PBEsol gives K<sub>3</sub>Sc<sub>7</sub>Zr<sub>3</sub>S<sub>15</sub>(152) surface [Cm, #8] a specific surface energy of 0.52 J/m^2.
r²SCAN predicts that the (001) surface of Hf3SiO8 [I-42m] has a specific surface energy of 1.43 J/m^2.
r²SCAN predicts that the (310) surface of Ca2Cu2Al [Immm] has a specific surface energy of 0.90 J/m^2.
r²SCAN+rVV10 predicts that the (10-10) surface of Cu3As [P63/mmc] has a specific surface energy of 0.99 J/m^2.
r²SCAN predicts that Mg<sub>3</sub>Os<sub>2</sub>O<sub>8</sub>(31-1) surface [C2/m, #12] has a specific surface energy of 1.02 J/m^2.
r²SCAN+U gives Hg<sub>4</sub>Ti<sub>6</sub>Ta<sub>4</sub>O<sub>25</sub>(100) surface [P-1, #2] a specific surface energy of 0.50 J/m^2.
r²SCAN predicts that the (101) surface of BeGaSiN3 [C222] has a specific surface energy of 2.36 J/m^2.
r²SCAN+rVV10 gives AgAlS<sub>2</sub>(001) surface [P-4m2, #115] a specific surface energy of 0.67 J/m^2.